DFT results

ordered In1.5Al0.5O3 (P-6m2, No. 187), +1.6% strain along the [11-20] axis, no transverse cell relaxation by HSE06 hybrid DFT -> mean nearest-neighbour distance 2.025 Å, d_min(Al–first shell) 1.835 Å, largest Al–ligand distance in the first coordination shell 1.994 Å
SnAuBa (P63/mmc, No. 194), under biaxial strain of +1.5% in the (11-20) plane, other dimensions fixed by r2SCAN meta-GGA -> mean nearest-neighbour distance 3.067 Å, d_min(Ba–first shell) 3.722 Å, largest Ba–ligand distance in the first coordination shell 3.767 Å
Al3P2Bi (P-4m2, No. 115), lattice fixed to that of Al3P2Sb by r2SCAN meta-GGA -> mean nearest-neighbour distance 2.454 Å, average of the 4 shortest interatomic distances from the Bi site 2.641 Å
AlAgSe2 (R-3m, No. 166), lattice fixed to that of AgAlS2 by r2SCAN meta-GGA -> mean nearest-neighbour distance 2.354 Å, average of the 4 shortest interatomic distances from the Se site 2.401 Å